Calculated properties

Compound & Symmetry & experiment & Theory & Calculated lowest direct band-gap energy E$_{dir}$ [eV] \\
\hline
cubic O$_2$Ti & #225 & O2Ti (anatase, I41/amd): smallest direct gap 3.5 eV & HSEsol & 3.308 \\